Calculated properties

We ran hybrid DFT (HSE06) on a Cu substitutional on Zn adjacent to a Ga substitutional on Zn (Cu_{Zn}–Ga_{Zn}) in ZnO (zinc oxide) (charge +1, spin 1/2, about C1 symmetry, nucleus: Cu with 4 O at 1.91 to 2.20 Å, part of the defect and with the most spin) (remark: transition-metal guests' couplings missed their lab check; much of the isotropic part may be the PAW potential's error; the orbital term is left out, and may be large) and found that its principal ⁶³Cu hyperfine value (smallest in size) is -8.17 MHz, its principal ⁶³Cu hyperfine value (middle in size) is 106 MHz, its principal ⁶³Cu hyperfine value (largest in size) is -819 MHz and its core-polarization part of the isotropic ⁶³Cu hyperfine coupling is -242 MHz.

When the reaction OH* + H* → O* + H2(g) (elimination from an adsorbed fragment; the group's H leaves with the other site's H) at two neighbouring top atoms (In-OH and In-H) on H-terminated InN(0001) apart from the reaction site (θ(H) = 3/4, in-plane cell area 1.30 nm²) is calculated with r²SCAN+rVV10 (remark: not checked against measurements; the surface rearranged as it relaxed), the activation barrier is 1.32 eV and the reverse barrier (from the adsorbed products) is 0.39 eV.

When a near-interface C dangling bond (3 × Si back bonds) with CH3 added, SiO2 on polar 4H-SiC faces (0.9 Å into the 4H-SiC from its (000-1) carbon-face interface with SiO2 (interface 2)) is calculated with DFT (r2SCAN) (remark: one site in one model; shallow levels aren't counted; a lower structure may be missing; its depth differs with its charge), the stable charge across the gap of 4H-SiC is 0.00 e.

We ran hybrid DFT (HSE06) on an Y substitutional on Al adjacent to a N self-interstitial (Y_{Al}–N_{i}) in AlN (aluminum nitride) (charge +1, spin 1, about C1 symmetry, nucleus: N with 1 N at 1.25 Å, 2 Al at 1.88 to 1.95 Å and 1 Y at 2.39 Å, part of the defect, 1.25 Å from the atom with the most spin) and found that its isotropic ¹⁴N hyperfine coupling a is 7.86 MHz, its axial ¹⁴N hyperfine coupling b (A∥ = a + 2b) is -9.60 MHz, its quadrupole coupling eQVzz/h of ¹⁴N is 1.08 MHz, its field-gradient asymmetry η is 0.67, its net spin on the atom (in its Voronoi cell) is 0.685 electrons and its net s spin on the atom (in its PAW sphere) is 0.013 electrons.

When a vacant O site adjacent to H at an interstitial site (Va_{O}–H_{i}) in monoclinic hafnia (space group #14) (at the O site with 3 Hf neighbors (average distance 2.08 Å), spin moment 0 μB in the +3 charge state and 1 μB in the +2 charge state) is calculated with hybrid DFT (HSE06) (remark: one charge is never the lowest (negative U); the pair isn't bound at some charges; such values missed their lab check), the emission width at 0 K (electron capture at charge +3) is 0.50 eV.

When Co in place of Si at the CSL interface of tetragonal MoSi2(110) with β-Si3N4(0001) (Γ = 1/0.53 atoms/nm², 3:1 interface supercell, twisted by 29.9°, Si3N4 lattice strained 3.1% and 2.8%) is calculated with DFT (r2SCAN) (remark: this method missed its lab check; an idealized interface, with no sites tried inside the Si3N4; the fracture surfaces are metastable), the Rice-Wang change in the work of separation per solute atom (negative if embrittling) (solute on the MoSi2 fracture surface) is -0.42 eV and the change in the work of separation per area (solute on the MoSi2 fracture surface) is -0.13 J/m².

When the product complex of the gas-phase ligand exchange MoH2Cp2 + TiCl4 → MoHCp2Cl + TiHCl3 (2S+1 = 1) is calculated with PBE0-D3(BJ)//ωB97X-D3(BJ) (remark: not checked against measurements), the enthalpy at 298 K relative to the separated reactants is 30.4 kJ/mol.

We ran rev-vdW-DF2 on the reaction TiBr4* + SiI3* → TiBr3* + SiBrI3* on Si-terminated C49-TiSi2(021) (axes a < c < b) (remark: this method missed its lab check; an adsorbed state has a lower form, perhaps behind a barrier; the surface itself rearranges; an adsorbate has partly split; close to its periodic image, so may depend on the cell's size; only an estimate, as no saddle converged; further bonds break past the saddle) and found that its activation barrier from the separately adsorbed reactants is 0.72 eV.

When a Ni substitutional on La (Ni_{La}) in hexagonal lanthana (space group #164) (spin magnetic moments of 6 and 5 μB in charge states +3 and +2, respectively) is calculated with HISS (remark: the same atoms are lower as another defect; the spin is unsure; the host also self-traps holes; such barriers missed their lab check, and real ones can be far lower), the classical capture barrier from the configuration-coordinate curves (hole capture at charge +2) is 0.00 eV and the Marcus capture barrier (hole capture at charge +2) is 0.00 eV.

When randomly placed Ar atoms on Al sites in NiAl (space group Pm-3m) (2.8 per 100 lattice sites, or 6% of the Al sites) is calculated with DFT (PBEsol) (remark: many defects may have changed form on relaxing), the root-mean-square displacement of the atoms from their lattice sites is 0.14 Å and the largest principal strain against the perfect crystal at equal volume (in any cell, uncertain by up to 2 points) is 0.8 %.

We ran DFT (PBEsol) on the band of the in-plane vibration of H bonded to three Ir (the higher in wavenumber of 2 such; one mode per cell) at the reacting site before the step OMe* + H* → MeOH (earlier: MeOH dissociates at a bond to H) on bare Ir(111) (1.0 nm² cell) (remark: not checked against measurements) and found that its infrared intensity (per cell, field normal to the surface) is 0.0 km/mol.

When the etch step (*Ge)3GeF + H2O(g) + H2O(g) → (*Ge)3Ge(OH) + HF(g) + H2O(g) (H2O replacing F, with a second H2O as the proton's relay) on Ge(111) terminated with one F per outermost Ge atom (1.25 nm² surface cell) is calculated with HSE06-D3(BJ)//r²SCAN+rVV10 (remark: not checked against measurements), the co-adsorption energy of both molecules before reaction (negative if bound) is -1.04 eV, the reaction energy (from the separated reactants to the separated products) is 0.09 eV, the reaction energy (from the separated reactants to the adsorbed products, before desorption) is -0.98 eV and the desorption energy of both gaseous products is 1.07 eV.

When a (111) rs-MgO/rs-ZnO SL (repeat unit of 2 + 1 cation layers, cell fully relaxed in P-3m1, pseudocubic a, b, c from shortest to longest) is calculated with DFT (LDA) (remark: the same calculation in PBEsol on the r2SCAN+rVV10 structure missed its lab check), the optical permittivity along a is 3.63, the optical permittivity along b is 3.63 and the optical permittivity along c is 3.63.

We ran HSE06 on r²SCAN geometries on an O atom (bonded to 2 In and 1 Ga; 3.51 Å from the defect) at interstitial H (charge -1; as H on metal; nearest metals In at 1.8 Å, In at 2.2 Å, In at 2.5 Å, Ga at 3.0 Å and Ga at 3.2 Å) in a-In-Ga-O (cation ratio In:Ga = 1:1) (remark: such values missed their lab check; a learned potential made the glass; usually not the lowest form at this charge) and found that its quadrupole coupling C_Q of ¹⁷O is 4.79 MHz.

When the wet chemical oxidation of the Si-Ge bond in SiGe (cluster model Si(OH)3-GeH3) by ClO⁻ in water (+3 explicit H2O, 1 M etchant, 1-step oxidation) is calculated with LC-ωPBE-D3(BJ)/SMD//B3LYP-D4 (remark: this method missed its lab check), the Gibbs energy of the reactant complex relative to the separated reactants (25 °C) is 13.7 kJ/mol, the Gibbs energy of the transition state relative to the separated reactants (Si-O forms, Ge-O forms, Si-Ge breaks and O-Cl breaks, 25 °C) is 44.8 kJ/mol and the Gibbs energy of the product complex relative to the separated reactants (25 °C) is -432.9 kJ/mol.

We ran r²SCAN+rVV10 on layered hexagonal (held flat) Zn0.67Mg0.33O with Si on 4.17% of the cation sites and compensating vacancies on 4.17% of the cation sites (stress-free, one quasi-random Zn28Mg16Si2O48 cell) and found that its effective coordination number of O is 4.2 and its mean bond length of O is 1.987 Å.

We ran r²SCAN+rVV10 on Nb on W's site beside F on S's site in free-standing monolayer 2H-WS2 (remark: a lower bound, as the guest's own compounds aren't counted; not checked against measurements) and found that its formation energy when neutral (W-rich, with Nb from bcc Nb and F from F2 gas) is -3.98 eV and its formation energy when neutral (S-rich, with Nb from bcc Nb and F from F2 gas) is -5.26 eV.

When an ordered monolayer of the phosphonic acid C12H27O3P (R-PO(OH)2 → RPO3* + H2, R = dodecyl) on bare Cu(111) (5.21 molecules per nm², 2 per cell) is calculated with r²SCAN+rVV10 on rev-vdW-DF2 geometries (remark: not checked against measurements; the molecules pull a cation off the surface, and may etch it), the reaction energy per molecule (from the uncoated surface and the gas, negative if favourable) is -1.73 eV.

We ran r²SCAN+rVV10 on a Pca2_1 ZrO2 (111) slab in vacuum (6 cation layers) (Ps along c, 1 × (OH⁻ on the + face, H⁺ on the − face) adsorbed per cell of area 46 Å²) (remark: not checked against measurements) and found that its change from the bulk in the spacing between cation layers 1 and 2 (counted from the polarization's positive face) is 0.3 %, its change from the bulk in the spacing between cation layers 2 and 3 (counted from the polarization's positive face) is -0.3 %, its change from the bulk in the spacing between cation layers 3 and 4 (counted from the polarization's positive face) is -0.1 %, its change from the bulk in the spacing between cation layers 4 and 5 (counted from the polarization's positive face) is 0.1 % and its change from the bulk in the spacing between cation layers 5 and 6 (counted from the polarization's positive face) is -0.4 %.

We ran hybrid DFT (HSE06) on hafnium on the aluminum site near the interface of a-HfO2 on a-Al2O3 (1.1 Å deep in the a-Al2O3 layer measured from interface 1, bonded to 5 O) (remark: one site in one model; the glass itself may hold the carrier; not converged with the cell's size; this method missed its lab check; includes rebonding) and found that its mass-weighted displacement ΔQ between the charge states (+1/-1) is 18.8 amu^½ Å.

When an N atom (in a molecule with no bond to the surface; bonded to 3 C; one of 2 alike) of intact adsorbed 1,3-dimethylimidazol-2-ylidene on hydroxylated α-Al2O3(0001) termination with 15.3 μ-OH/nm² (adsorbed at an areal density of 0.73/nm²) is calculated with r²SCAN ΔSCF on r²SCAN+rVV10 geometries, the core-level N 1s binding energy (from the vacuum level of the adsorbate-free surface, calibrated to one measured line) is 405.55 eV.

When a Zn atom (bonded to 5 O; to 4 O without the defect; 3.49 Å from the defect) at an O vacancy (charge 0; the missing O was bonded to 3 In; nearest metals In at 1.3 Å, In at 1.7 Å, In at 3.4 Å, Zn at 3.5 Å and In at 3.5 Å) in amorphous In-Zn oxide (In:Zn = 2:1) is calculated with HSE06 on r²SCAN geometries (remark: such values missed their lab check; a learned potential made the glass; the structure isn't a minimum in HSE06; it may ionize in a larger cell; includes a lasting rearrangement of the glass), the quadrupole coupling C_Q of ⁶⁷Zn is -21.7 MHz.

When gaseous MnCp(CO)(N2) (name: carbonyl(cyclopentadienyl)(dinitrogen)manganese) is calculated with PBE0-D3(BJ)//ωB97X-D3(BJ) (remark: the singlet is spin-contaminated, so the true gap may differ much; a ground state's spin is unsure), the electronic energy of the singlet relative to the triplet is 0.40 eV.

When an S vacancy with added N near the interface of amorphous Al2O3 on monolayer MoS2 (1.5 Å inside the MoS2 monolayer, measured from interface 1) is calculated with HISS (remark: one site in one model; shallow levels aren't counted), the stable charge with the Fermi level at the VBM of monolayer MoS2 is 1 e and the stable charge with the Fermi level at the CBM of monolayer MoS2 is -1 e.